DFT results

At the r2SCAN meta-GGA level, tetragonal Mg1 Pr1 Si2 (I4₁/amd) shows a states at the Fermi level of 0.20 per eV per atom.